DFT (r2SCAN) predicts that an In atom (bonded to 5 O; 3.98 Å from the defect) at an O vacancy holding one H (charge -1; as H on metal; the missing O was bonded to 2 In, 1 Ga and 1 Zn; nearest metals In at 1.3 Å, In at 2.1 Å, Ga at 2.3 Å, Zn at 2.7 Å and Ga at 3.4 Å) in InGaZnO4 (amorphous, quench rate = 3 K/ps) (remark: such values missed their lab check, which had only other elements; a learned potential made the glass; metals trap two of the electrons, and in HSE06 such forms are almost never as stable as charge +1) has an indium-115 quadrupolar coupling C_Q of 362 MHz and a quadrupolar asymmetry parameter η_Q of 0.41.